Computed values

scalar-relativistic CCSD(T) predicts that an isolated pair of neutral K and Te atoms (lowest electronic state found, spin-unrestricted) (remark: unlike r2SCAN's) has a net number of unpaired spins (0.25 Å apart) of 3.
scalar-relativistic CCSD(T) predicts that a pair of neutral Mn and Se atoms in vacuum (lowest electronic state found, spin-unrestricted) (remark: less sure, as one determinant describes the pair poorly; unlike r2SCAN's) has a net number of unpaired spins (1.1 Å apart) of 1.
scalar-relativistic PBE0 predicts that a pair of neutral Rh and Hg atoms in vacuum (lowest electronic state found, spin-unrestricted) (remark: unlike r2SCAN's) has a net number of unpaired spins (0.45 Å apart) of 3, a net number of unpaired spins (1.1 Å apart) of 3 and a net number of unpaired spins (2.6 Å apart) of 1.
scalar-relativistic r²SCAN gives a pair of neutral Ar and I atoms in vacuum (lowest electronic state found, spin-unrestricted) a net number of unpaired spins (1.3 Å apart) of 1, a net number of unpaired spins (1.4 Å apart) of 1, a net number of unpaired spins (1.5 Å apart) of 1, a net number of unpaired spins (1.6 Å apart) of 1, a net number of unpaired spins (1.8 Å apart) of 1 and a net number of unpaired spins (2 Å apart) of 1.
scalar-relativistic r²SCAN predicts that a pair of neutral Na and Co atoms in vacuum (lowest electronic state found, spin-unrestricted) has a net number of unpaired spins (0.5 Å apart) of 0.00, a net number of unpaired spins (0.6 Å apart) of 0.00, a net number of unpaired spins (0.7 Å apart) of 0.00, a net number of unpaired spins (0.8 Å apart) of 0.00, a net number of unpaired spins (0.9 Å apart) of 0.00 and a net number of unpaired spins (1 Å apart) of 0.00.
scalar-relativistic ωB97M-V gives an isolated pair of neutral Be and Si atoms (lowest electronic state found, spin-unrestricted) (remark: unlike r2SCAN's) a net number of unpaired spins (0.5 Å apart) of 0.00 and a net number of unpaired spins (1.2 Å apart) of 0.00.
scalar-relativistic MP2 gives a pair of neutral Fe and Sb atoms in vacuum (lowest electronic state found, spin-unrestricted) (remark: less sure, as one determinant describes the pair poorly; unlike r2SCAN's) a net number of unpaired spins (1.4 Å apart) of 1.
scalar-relativistic r²SCAN gives an isolated pair of neutral H and Kr atoms (lowest electronic state found, spin-unrestricted) a net number of unpaired spins (1.2 Å apart) of 1, a net number of unpaired spins (1.3 Å apart) of 1, a net number of unpaired spins (1.4 Å apart) of 1, a net number of unpaired spins (1.5 Å apart) of 1, a net number of unpaired spins (1.6 Å apart) of 1 and a net number of unpaired spins (1.8 Å apart) of 1.
scalar-relativistic LDA predicts that a pair of neutral Ni and Pb atoms in vacuum (lowest electronic state found, spin-unrestricted) (remark: unlike r2SCAN's) has a net number of unpaired spins (1.5 Å apart) of 0.00.
scalar-relativistic PBE0 predicts that a pair of neutral Mg and Ar atoms in vacuum (lowest electronic state found, spin-unrestricted) (remark: unlike r2SCAN's) has a net number of unpaired spins (0.4 Å apart) of 2.
scalar-relativistic r²SCAN gives a pair of neutral Li and Si atoms in vacuum (lowest electronic state found, spin-unrestricted) a net number of unpaired spins (0.6 Å apart) of 1, a net number of unpaired spins (0.7 Å apart) of 1, a net number of unpaired spins (0.8 Å apart) of 1, a net number of unpaired spins (0.9 Å apart) of 1, a net number of unpaired spins (1 Å apart) of 1 and a net number of unpaired spins (1.1 Å apart) of 1.
scalar-relativistic r²SCAN gives an isolated pair of neutral Mg and Rb atoms (lowest electronic state found, spin-unrestricted) a net number of unpaired spins (0.5 Å apart) of 1, a net number of unpaired spins (0.6 Å apart) of 3, a net number of unpaired spins (0.7 Å apart) of 3, a net number of unpaired spins (0.8 Å apart) of 1, a net number of unpaired spins (0.9 Å apart) of 1 and a net number of unpaired spins (1 Å apart) of 1.
scalar-relativistic r²SCAN gives a pair of neutral Be and Ar atoms in vacuum (lowest electronic state found, spin-unrestricted) a net number of unpaired spins (3.5 Å apart) of 0.00.
scalar-relativistic PBE0 gives a pair of neutral Ru and Hg atoms in vacuum (lowest electronic state found, spin-unrestricted) (remark: unlike r2SCAN's) a net number of unpaired spins (1.5 Å apart) of 0.00, a net number of unpaired spins (1.6 Å apart) of 0.00 and a net number of unpaired spins (2.2 Å apart) of 2.
scalar-relativistic r²SCAN predicts that a pair of neutral Cl and Sn atoms in vacuum (lowest electronic state found, spin-unrestricted) has a net number of unpaired spins (2 Å apart) of 1 and a net number of unpaired spins (2.2 Å apart) of 1.
scalar-relativistic ωB97M-V gives an isolated pair of neutral C and Sc atoms (lowest electronic state found, spin-unrestricted) (remark: unlike r2SCAN's) a net number of unpaired spins (0.2 Å apart) of 1.
scalar-relativistic ωB97M-V predicts that a pair of neutral La and Lu atoms in vacuum (lowest electronic state found, spin-unrestricted) (remark: unlike r2SCAN's) has a net number of unpaired spins (0.6 Å apart) of 2, a net number of unpaired spins (0.7 Å apart) of 2, a net number of unpaired spins (1.8 Å apart) of 0.00, a net number of unpaired spins (2.4 Å apart) of 0.00 and a net number of unpaired spins (2.6 Å apart) of 0.00.
scalar-relativistic LDA gives a pair of neutral Sc and Ba atoms in vacuum (lowest electronic state found, spin-unrestricted) (remark: unlike r2SCAN's) a net number of unpaired spins (0.4 Å apart) of 3, a net number of unpaired spins (2 Å apart) of 1 and a net number of unpaired spins (2.2 Å apart) of 1.
scalar-relativistic r²SCAN gives a pair of neutral In and Te atoms in vacuum (lowest electronic state found, spin-unrestricted) a net number of unpaired spins (1.4 Å apart) of 1, a net number of unpaired spins (1.5 Å apart) of 1, a net number of unpaired spins (1.6 Å apart) of 1, a net number of unpaired spins (1.8 Å apart) of 1, a net number of unpaired spins (2 Å apart) of 1 and a net number of unpaired spins (2.2 Å apart) of 1.
scalar-relativistic Hartree-Fock predicts that a pair of neutral Ar and Sr atoms in vacuum (lowest electronic state found, spin-unrestricted) (remark: unlike r2SCAN's) has a net number of unpaired spins (0.35 Å apart) of 2 and a net number of unpaired spins (0.9 Å apart) of 2.
scalar-relativistic Hartree-Fock gives a pair of neutral Sc and Hf atoms in vacuum (lowest electronic state found, spin-unrestricted) (remark: unlike r2SCAN's) a net number of unpaired spins (1.6 Å apart) of 5 and a net number of unpaired spins (2.2 Å apart) of 3.
scalar-relativistic r²SCAN gives a pair of neutral As and Re atoms in vacuum (lowest electronic state found, spin-unrestricted) a net number of unpaired spins (0.35 Å apart) of 0.00, a net number of unpaired spins (0.4 Å apart) of 2, a net number of unpaired spins (0.45 Å apart) of 2, a net number of unpaired spins (0.5 Å apart) of 0.00, a net number of unpaired spins (0.6 Å apart) of 0.00 and a net number of unpaired spins (0.7 Å apart) of 0.00.
scalar-relativistic Hartree-Fock predicts that an isolated pair of neutral Lu and Hf atoms (lowest electronic state found, spin-unrestricted) (remark: unlike r2SCAN's) has a net number of unpaired spins (0.4 Å apart) of 3, a net number of unpaired spins (0.45 Å apart) of 3, a net number of unpaired spins (0.8 Å apart) of 1, a net number of unpaired spins (0.9 Å apart) of 3, a net number of unpaired spins (1.4 Å apart) of 5 and a net number of unpaired spins (1.5 Å apart) of 5.
scalar-relativistic ωB97M-V predicts that a pair of neutral F and Mo atoms in vacuum (lowest electronic state found, spin-unrestricted) (remark: unlike r2SCAN's) has a net number of unpaired spins (1.4 Å apart) of 3.